Ta2CN [P-6m2, no. 187]; r2SCAN; root mean square Fermi velocity 4.42 10⁵ m/s; Drude plasma frequency for E ∥ a 5.52 eV; ω_p,b 5.52 eV; unscreened plasma frequency along c 2.54 eV
rocksalt lutetium monoselenide [Fm-3m, no. 225]; r2SCAN; root mean square Fermi velocity 9.24 10⁵ m/s; Drude plasma frequency for E ∥ a 6.89 eV; ω_p,b 6.89 eV; unscreened plasma frequency along c 6.89 eV
RuTa4Te4 [Ibam]; r2SCAN; root mean square Fermi velocity 2.75 10⁵ m/s; Drude plasma frequency for E ∥ a 0.55 eV; ω_p,b 0.55 eV; unscreened plasma frequency along c 3.56 eV; maximum-to-median ratio of the three plasma frequency components, calculated with r2SCAN 6.5
tetragonal tungsten monoboride; r2SCAN; root mean square Fermi velocity 7.04 10⁵ m/s; Drude plasma frequency for E ∥ a 6.31 eV; ω_p,b 6.31 eV; unscreened plasma frequency along c 4.97 eV
BaRhGeH [P4/nmm, no. 129]; r2SCAN; root mean square Fermi velocity 3.69 10⁵ m/s; ω_p,mid/ω_p,min 1.6
TaO2 [I41/amd]; r2SCAN; root mean square Fermi velocity 7.75 10⁵ m/s; Drude plasma frequency for E ∥ a 6.30 eV; ω_p,b 6.30 eV; unscreened plasma frequency along c 2.31 eV
WC-type hafnium monosulfide; r2SCAN; root mean square Fermi velocity 3.44 10⁵ m/s; Drude plasma frequency for E ∥ a 0.93 eV; ω_p,b 0.93 eV; unscreened plasma frequency along c 1.19 eV
Ca3IrN3 [Cmcm, no. 63]; r2SCAN; root mean square Fermi velocity 1.76 10⁵ m/s; Drude plasma frequency for E ∥ a 1.78 eV; ω_p,b 0.69 eV; unscreened plasma frequency along c 1.77 eV
NbW3 [Fm-3m, no. 225]; r2SCAN; root mean square Fermi velocity 8.61 10⁵ m/s
Pt2Ga2Ge [P-3m1, no. 164]; r2SCAN; root mean square Fermi velocity 7.04 10⁵ m/s; Drude plasma frequency for E ∥ a 6.10 eV; ω_p,b 6.10 eV; unscreened plasma frequency along c 3.29 eV
HfTa3C4 [Pm-3m, no. 221]; r2SCAN; root mean square Fermi velocity 9.28 10⁵ m/s; Drude plasma frequency for E ∥ a 7.35 eV; ω_p,b 7.35 eV; unscreened plasma frequency along c 7.35 eV
NbMo [Pm-3m, no. 221]; r2SCAN; root mean square Fermi velocity 9.02 10⁵ m/s; Drude plasma frequency for E ∥ a 8.41 eV; ω_p,b 8.41 eV; unscreened plasma frequency along c 8.41 eV